Compound; System; Method; Remark; Result
clean CoSi2(111) surface with Si–Co–Si trilayer termination; "surface Si atom (bonded to 3 Co and 2 Si, and to Cl of the adsorbate; level with the adsorbate-free surface's top heavy atom) beside reacted SOCl2 (split into OS (on Co and Si) and 2 × Cl (on Co and Si)), adsorbate coverage of 0.91 per nm²"; RPBE ΔSCF on r2SCAN+rVV10 geometries; "its lab check passed, but had no case like this; other products may be lower"; "core-level Si 2p3/2 binding energy (from the Fermi level, calibrated to one measured line) 99.52 eV; core-level Si 2p3/2 binding-energy shift (relative to the substrate's own line) 0.03 eV"
bare copper(111); "RuO4 adsorbed on a full inhibitor layer of ethanethiol (bound by EtSH → C2H5S* + ½ H2; 6.1 per nm²), less one molecule per cell,, 10 Pa gas pressure, 1.48 nm² cell"; transition-state theory on optB88-vdW//r2SCAN+rVV10; "not checked against measurements; the inhibitors move aside, over an unknown barrier; with estimated vibrations"; log10 of the equilibrium fractional coverage by the intact molecule, ignoring reactions (250 °C) 0.0